TM gives germanium at the aluminum position (GeAl) (6-fold site) in Ti<sub>6</sub>Al<sub>7</sub> (R-3m) (1/28 substitution) a DOS near E<sub>F</sub> (about ±0.4 eV) of 0.634 states/eV per atom.

revTPSS predicts that lead at the zirconium position (PbZr) in 1T-ZrTe<sub>2</sub> (P-3m1) (doped with 25% lead) has a DOS near E<sub>F</sub> (about ±0.4 eV) of 0.527 states/eV per atom.

r2SCAN-L predicts that a neutral palladium monovacancy (VPd) (13-fold site) in Zr<sub>3</sub>Pd<sub>2</sub>Zn (P4mm) (24-site supercell) has a DOS near E<sub>F</sub> (about ±0.4 eV) of 0.815 states/eV per atom.

hybrid DFT (HSE06) predicts that CrPd4 (I4/m) (remark: not the ground state) has a DOS near E<sub>F</sub> (about ±0.4 eV) of 0.592 states/eV per atom, a spin polarisation of the electronic states near the Fermi level of 49.99 % and a maximum atom-resolved spin moment of 3.673 μB.

optB88-vdW predicts that ordered W<sub>1.5</sub>Mo<sub>0.5</sub>CuAl<sub>5</sub> (P4/mmm) has a DOS near E<sub>F</sub> (about ±0.4 eV) of 0.179 states/eV per atom.

HSE12 gives tantalum at the chromium position (TaCr) in L12 CrPt<sub>3</sub> (Pm-3m) (1/8 substitution) (remark: doubtful: the run may have ended in a false, metastable or unconverged electronic or spin state) a DOS near E<sub>F</sub> (about ±0.4 eV) of 0.552 states/eV per atom, a spin polarisation of the electronic states near the Fermi level of 25.75 %, a net spin magnetisation per cell of 24.59 μB and a maximum atom-resolved spin moment of 3.844 μB.

DFT (r2SCAN) gives selenium at the iridium position (SeIr) in IrO<sub>2</sub> (P4<sub>2</sub>/mnm) (doped with 6.25% selenium) a DOS near E<sub>F</sub> (about ±0.4 eV) of 0.468 states/eV per atom.

r2SCAN+SOC predicts that V<sub>3</sub>Mo<sub>2</sub> (R-3m) has a DOS near E<sub>F</sub> (about ±0.4 eV) of 0.920 states/eV per atom.